DFT results

Compound, Symmetry, Theory, Remark, Formation energy [eV per atom]
In₄CuNi₂, "R-3m, #166", DFT (LDA), doubtful: it includes the strain energy of another functional's geometry, -0.06
WNbHf₂C₄, "C2/m, #12", DFT (LDA), doubtful: it includes the strain energy of another functional's geometry, -0.69